Calculated properties

Task: estimate the HSE06 hybrid DFT result for a slab model of the (10-10) surface of Ca2MgIn6 (thickness ≈ 11 Å, indices referred to the ordered cell, Ga substituted for the outermost In).
Answer: theoretical band gap 0.00 eV

Task: estimate the LAK result for HfScNi2Al10 (I4/mmm).
Answer: density of states within about 0.4 eV of the Fermi level 0.305 states/eV per atom

Task: estimate the DD-RSH-CAM result for the neutral point defect V_{Te} (site 1 of 3) in Pb7S3SeTe3 (Cm) (42-atom host supercell).
Answer: theoretical widest gap near the Fermi level 0.344 eV and theoretical gap between filled and empty levels 0.295 eV

Task: estimate the DFT (PBEsol) result for a neutral Cu interstitial in FrRuF6 (R-3m) (24-atom cell).
Answer: net spin moment of the cell 8 μB and largest spin moment on one atom 1.681 μB

Q: What does r2SCAN meta-GGA give for the (001) surface of ScTiNi (Pnma) (3.7 Å film)?
A: The mean distance to the nearest neighbour is 2.307 Å, the distance between the film's outermost nuclei is 2.050 Å and the shortest distance between two atoms is 2.235 Å.

Q: What does r2SCAN meta-GGA give for the (100) face of YSeF (yttrium fluoroselenide) (P4/nmm) (11.5 Å thick)?
A: The ionization energy is 5.54 eV.

Q: What does DFT-LDA give for a slab model of the (11-20) surface of VO (vanadium monoxide) (thickness t ≈ 9 Å)?
A: The magnetic moment is 0.07 μB per atom.

Task: estimate the MACE-MPA-0 (machine-learned potential) result for V3InO6 (R3).
Answer: shear modulus (Hill average) 57.74 GPa, Young's modulus (Hill average) 157.0 GPa, highest zone-centre vibration of the computed cell 661.1 cm⁻¹, energy of mixing from In2O3 and V2O3 in the R-3c structure 15.88 meV/atom, Poisson's ratio (Hill average) 0.360 and longitudinal speed of sound in a polycrystal 6.995 km/s

Task: estimate the HSE06 hybrid DFT result for the (110) Cu8Sn surface (I4/mmm) (11.0 Å thick).
Answer: density of states within about 0.2 eV of the Fermi level 0.249 states/eV per atom

Q: What does r2SCAN meta-GGA give for the (010) Pd2NiTe4 surface (C2/m) (10.2 Å thick)?
A: The density of states within about 0.2 eV of the Fermi level is 0.588 states/eV per atom.

Q: What does r2SCAN meta-GGA give for Ru2PtNi (R3m)?
A: The density of states within about 0.2 eV of the Fermi level is 1.239 states/eV per atom and the mean Fermi velocity is 3.777 10⁵ m/s.

Task: estimate the HSE06 hybrid DFT result for the (11-20) Ru6Pt surface (R-3m) (5.4 Å thick) (remark: doubtful: it includes the strain energy of another functional's geometry).
Answer: surface energy 2.89 J/m²

Task: estimate the vdW-DF-cx result for the point defect Ta_{Mg} in chalcopyrite magnesium silicon phosphide (I-42d) (on 1 of 10 sublattice sites).
Answer: net spin moment of the cell 1.073 μB and largest spin moment on one atom 0.601 μB

Q: What does r2SCAN meta-GGA give for the (100) surface of Ra2PdO3 (Immm) (7.9 Å film)?
A: The surface energy is 0.94 J/m².

Q: What does r2SCAN meta-GGA give for Ca2Pd2Bi (C2/c)?
A: The lattice constant a is 10.13 Å, the lattice constant b is 5.682 Å, the lattice constant c is 8.376 Å, the density is 7.128 g/cm³, the mean distance to the nearest neighbour is 2.825 Å and the β of the conventional cell is 104.1 °.

Task: estimate the r2SCAN meta-GGA result for the (001) FePdSb4 surface (P21/c) (12.8 Å thick) (remark: doubtful: it includes the strain energy of another functional's geometry).
Answer: surface energy 0.53 J/m²